{"formula": "SrAuSn", "sg": "C2/m", "xc": "DFT-r2SCAN", "field gradient Vzz (Au) [×10²¹ V/m²]": 16.6, "field gradient's asymmetry (Au)": 0.32}
{"formula": "Na2Au2Zn", "sg": "Immm", "xc": "DFT-r2SCAN", "field gradient Vzz (Au) [×10²¹ V/m²]": -34.1, "field gradient's asymmetry (Au)": 0.68}
{"formula": "Mg11Ir4In9", "sg": "Cmmm", "xc": "DFT-r2SCAN", "field gradient Vzz (Ir) [×10²¹ V/m²]": -3.44, "field gradient's asymmetry (Ir)": 0.15, "quadrupole coupling size (Ir) [MHz]": 67.9, "highest NQR line (Ir) [MHz]": 34.1}
{"formula": "Th2Co2Au", "sg": "Cmmm", "xc": "DFT-r2SCAN", "field gradient Vzz (Th) [×10²¹ V/m²]": 7.72, "field gradient's asymmetry (Th)": 0.44, "quadrupole coupling size (Th) [MHz]": 581, "highest NQR line (Th) [MHz]": 168}